Task: estimate the SOGGA result for MoRuRhPt (#47).
Answer: volume 14.0 Å3/atom

Q: What does r2SCAN+D3(BJ) give for C5N4 (#161) (pressurized to 1 GPa)?
A: The wavenumber of the lowest-lying optical phonon at the Brillouin zone centre (negative if imaginary) is 66.19 cm-1.

Task: estimate the MACE-MPA-0 (machine-learned potential) result for V3In (#223).
Answer: formation energy per atom 0.13 eV/atom

Task: estimate the SevenNet-0 (machine-learned potential) result for Cu2Zn3O5 (R3m).
Answer: wavenumber of the lowest-lying optical phonon at the Brillouin zone centre (negative if imaginary) 41.82 cm-1

Task: estimate the DFT (r2SCAN) result for Al6BAs7 (R3m).
Answer: hole conductivity effective mass (directional harmonic mean) 0.229 m_0

Task: estimate the r2SCAN+rVV10 result for VFeRhPt (Pmmm) (+1% uniaxial strain along [001]) (remark: doubtful).
Answer: computed energy band gap 0.00 eV

Task: estimate the DFT-PBEsol result for MoZnB4 (#71).
Answer: ρ(300 K) 32.5 μΩ·cm

Q: What does DFT (r2SCAN) give for LaNi4Ge (#65)?
A: The DOS within ~0.4 eV of E_F is 0.626 states/eV per atom.